Within ωB97M-V//ωB97X-D3(BJ), the entrance complex for the Zn(CH2)(CH3) + HCl abstraction channel of the gas-phase Cl + Zn(CH3)2 reaction (2S+1 = 2) (remark: not checked against measurements) is found to have an enthalpy at 298 K with respect to the infinitely separated reactants of -163.3 kJ/mol. A surface Pt atom (bonded to 9 Pt, and to F of the adsorbate; level with the adsorbate-free surface's top heavy atom; one of 2 alike) beside reacted ClF3 (split into ClF (on Pt) and 2 × F (on Pt)) on clean Pt(111) (θ = 0.94 nm⁻²) was studied in r2SCAN on r2SCAN+rVV10 geometries (remark: other products may be lower), where its ground-state Bader charge of Pt equals 0.25 e, its Bader charge on Pt in the core-hole state, including the charge of the hole equals 0.24 e and its initial-state ΔBE(Pt 4f7/2) range across like atoms (max − min) equals 0.15 eV.